Computed values

Task: estimate the r²SCAN result for a (110) slab of monoclinic Zr<sub>2</sub>Ti<sub>2</sub>N<sub>3</sub> (C2/m) (9.0 Å film).
Answer: mean nearest-neighbor separation 2.079 Å, film thickness measured between the outermost atomic centers 8.141 Å and minimum atomic pair distance r<sub>min</sub> 1.990 Å

Q: What does PBEsol give for a (110) film of SrCd<sub>2</sub> (about 11 Å thick, with Mg for the outermost Cd)?
A: The mean nearest-neighbor separation is 3.056 Å, the thickness d from the bottommost to the topmost atom is 9.873 Å and the nearest-neighbour distance from a substitution site to the rest of the slab is 2.900 Å.

Task: estimate the r²SCAN result for a (001) slab of tetragonal ZrTaC<sub>2</sub> (P4/nmm) (9.1 Å film).
Answer: mean nearest-neighbor separation 2.220 Å, film thickness measured between the outermost atomic centers 6.710 Å and minimum atomic pair distance r<sub>min</sub> 2.206 Å

Task: estimate the r²SCAN result for the (110) surface of Nb3MoRu2 (P4/mmm) (9.0 Å film).
Answer: mean nearest-neighbor separation 2.650 Å, film thickness measured between the outermost atomic centers 6.821 Å and minimum atomic pair distance r<sub>min</sub> 2.531 Å

Q: What does HSE06 give for a (001) slab of monoclinic LiBeN (P2<sub>1</sub>/c) (7.1 Å film)?
A: The mean nearest-neighbor separation is 1.676 Å, the film thickness measured between the outermost atomic centers is 6.806 Å and the minimum atomic pair distance r<sub>min</sub> is 1.483 Å.

Task: estimate the rVV10 result for a sheet of rhombohedral chromic iodide (R-3) (1 layer).
Answer: mean nearest-neighbor separation 2.756 Å, thickness d from the bottommost to the topmost atom 3.175 Å and cell length a 6.944 Å

Q: What does PBEsol give for a (100) slab of orthorhombic Co<sub>2</sub>PtNi<sub>4</sub> (Imm2) (6.3 Å film)?
A: The mean nearest-neighbor separation is 2.390 Å, the film thickness measured between the outermost atomic centers is 5.179 Å and the minimum atomic pair distance r<sub>min</sub> is 2.340 Å.

Q: What does HSE06 give for a (010) slab of orthorhombic distrontium silicate (Fddd) (7.6 Å film)?
A: The mean nearest-neighbor separation is 1.853 Å, the film thickness measured between the outermost atomic centers is 6.922 Å and the minimum atomic pair distance r<sub>min</sub> is 1.623 Å.

Q: What does r²SCAN give for a (110) slab of cubic MgAuSb (F-43m) (9.1 Å film)?
A: The mean nearest-neighbor separation is 2.725 Å, the film thickness measured between the outermost atomic centers is 7.189 Å and the minimum atomic pair distance r<sub>min</sub> is 2.621 Å.

Task: estimate the r²SCAN result for a (11-20) slab of rhombohedral Pt<sub>2</sub>NiSi<sub>4</sub> (R-3m) (5.7 Å film).
Answer: mean nearest-neighbor separation 2.306 Å, film thickness measured between the outermost atomic centers 4.040 Å and minimum atomic pair distance r<sub>min</sub> 2.227 Å

Q: What does r²SCAN give for the (010) surface of Ta3Mo (Immm) (4.6 Å film)?
A: The mean nearest-neighbor separation is 2.665 Å, the film thickness measured between the outermost atomic centers is 2.233 Å and the minimum atomic pair distance r<sub>min</sub> is 2.585 Å.

Q: What does HSE06 give for a (010) slab of monoclinic In<sub>2</sub>Ga<sub>2</sub>BAs<sub>5</sub> (Cm) (5.9 Å film)?
A: The mean nearest-neighbor separation is 2.329 Å, the film thickness measured between the outermost atomic centers is 4.844 Å and the minimum atomic pair distance r<sub>min</sub> is 2.038 Å.

Task: estimate the r²SCAN result for a (111) slab of AuCu3-type YSn<sub>3</sub> (10.7 Å film).
Answer: mean nearest-neighbor separation 3.135 Å, film thickness measured between the outermost atomic centers 8.306 Å and minimum atomic pair distance r<sub>min</sub> 3.116 Å

Task: estimate the HSE06 result for a (001) slab of perovskite scandium chromite (5.0 Å film) (remark: not the ground state).
Answer: mean nearest-neighbor separation 1.932 Å, film thickness measured between the outermost atomic centers 3.993 Å and minimum atomic pair distance r<sub>min</sub> 1.893 Å

Q: What does r2SCAN+D3(BJ) give for a sheet of monoclinic InSiS<sub>3</sub> (C2/m) (2 layers)?
A: The mean nearest-neighbor separation is 2.215 Å, the thickness d from the bottommost to the topmost atom is 19.10 Å and the mean layer spacing is 10.48 Å.

Q: What does r²SCAN give for a (10-10) slab of hexagonal HfNiGe (P6<sub>3</sub>mc) (3.5 Å film)?
A: The mean nearest-neighbor separation is 2.449 Å, the film thickness measured between the outermost atomic centers is 2.295 Å and the minimum atomic pair distance r<sub>min</sub> is 2.357 Å.

Q: What does r²SCAN give for a (100) slab of tetragonal LaIrAuGa<sub>2</sub> (P4/nmm) (6.4 Å film)?
A: The mean nearest-neighbor separation is 2.622 Å, the film thickness measured between the outermost atomic centers is 4.727 Å and the minimum atomic pair distance r<sub>min</sub> is 2.454 Å.

Task: estimate the r²SCAN result for a (100) slab of monoclinic RbCrI<sub>3</sub> (C2/m) (20.4 Å film).
Answer: mean nearest-neighbor separation 2.961 Å, film thickness measured between the outermost atomic centers 18.39 Å and minimum atomic pair distance r<sub>min</sub> 2.753 Å

Task: estimate the r²SCAN result for the (110) surface of Hg2SeTe (Pmn21) (8.0 Å film).
Answer: mean nearest-neighbor separation 2.589 Å, film thickness measured between the outermost atomic centers 8.151 Å and minimum atomic pair distance r<sub>min</sub> 2.466 Å

Task: estimate the PBEsol result for a (100) film of Ir<sub>2</sub>CoNi (about 7 Å thick, with Ru for the outermost Co).
Answer: mean nearest-neighbor separation 2.526 Å, thickness d from the bottommost to the topmost atom 5.527 Å and nearest-neighbour distance from a substitution site to the rest of the slab 2.568 Å

Q: What does r²SCAN give for a (010) slab of monoclinic Ti<sub>3</sub>VC<sub>2</sub>N<sub>2</sub> (Cm) (4.5 Å film)?
A: The mean nearest-neighbor separation is 1.984 Å, the film thickness measured between the outermost atomic centers is 3.196 Å and the minimum atomic pair distance r<sub>min</sub> is 1.900 Å.

Task: estimate the r²SCAN result for a (100) slab of tetragonal ZrTaSi (P4/nmm) (9.5 Å film).
Answer: mean nearest-neighbor separation 2.712 Å, film thickness measured between the outermost atomic centers 7.717 Å and minimum atomic pair distance r<sub>min</sub> 2.663 Å

Task: estimate the HSE06 result for the (101) surface of SrAl2Te4 (P4/nbm) (7.7 Å film).
Answer: mean nearest-neighbor separation 2.656 Å, film thickness measured between the outermost atomic centers 7.061 Å and minimum atomic pair distance r<sub>min</sub> 2.450 Å

Q: What does PBEsol give for a (110) film of NiCu4 (about 8 Å thick ({210} on the underlying cubic axes), with Co for the outermost Cu)?
A: The mean nearest-neighbor separation is 2.376 Å, the thickness d from the bottommost to the topmost atom is 6.725 Å and the nearest-neighbour distance from a substitution site to the rest of the slab is 2.314 Å.

Q: What does r²SCAN give for a (11-20) slab of rhombohedral In<sub>2</sub>Al<sub>3</sub>P<sub>5</sub> (R3m) (6.0 Å film)?
A: The mean nearest-neighbor separation is 2.390 Å, the film thickness measured between the outermost atomic centers is 4.696 Å and the minimum atomic pair distance r<sub>min</sub> is 2.307 Å.

Task: estimate the r²SCAN result for a (100) slab of tetragonal ScPtCu (I4mm) (6.7 Å film).
Answer: mean nearest-neighbor separation 2.620 Å, film thickness measured between the outermost atomic centers 4.993 Å and minimum atomic pair distance r<sub>min</sub> 2.591 Å

Task: estimate the HSE06 result for a (010) slab of monoclinic GeSiN<sub>2</sub>O (Cc) (8.5 Å film).
Answer: mean nearest-neighbor separation 1.673 Å, film thickness measured between the outermost atomic centers 7.144 Å and minimum atomic pair distance r<sub>min</sub> 1.603 Å

Q: What does r²SCAN give for a (10-10) slab of hexagonal RbVBr<sub>3</sub> (P6<sub>3</sub>/mmc) (6.3 Å film)?
A: The mean nearest-neighbor separation is 2.807 Å, the film thickness measured between the outermost atomic centers is 4.166 Å and the minimum atomic pair distance r<sub>min</sub> is 2.634 Å.

Q: What does PBEsol give for a (111) film of K2VBr6 (about 12 Å thick (on the ordered crystal's own axes), with Rb for the outermost K)?
A: The mean nearest-neighbor separation is 2.698 Å, the thickness d from the bottommost to the topmost atom is 8.747 Å and the nearest-neighbour distance from a substitution site to the rest of the slab is 3.471 Å.

Task: estimate the r2SCAN+D3(BJ) result for a sheet of monoclinic HfNb<sub>2</sub>Se<sub>6</sub> (C2/m) (1 layer).
Answer: mean nearest-neighbor separation 2.607 Å, thickness d from the bottommost to the topmost atom 3.350 Å, cell length a 3.579 Å and b 18.65 Å

Q: What does rev-vdW-DF2 give for a (001) film of elemental selenium (about 11 Å thick, with S for the outermost Se)?
A: The mean nearest-neighbor separation is 2.344 Å, the thickness d from the bottommost to the topmost atom is 9.331 Å and the nearest-neighbour distance from a substitution site to the rest of the slab is 2.256 Å.

Task: estimate the r²SCAN result for a (100) slab of orthorhombic Sr<sub>2</sub>Cu<sub>2</sub>Zn (Immm) (6.3 Å film).
Answer: mean nearest-neighbor separation 2.765 Å, film thickness measured between the outermost atomic centers 4.476 Å and minimum atomic pair distance r<sub>min</sub> 2.423 Å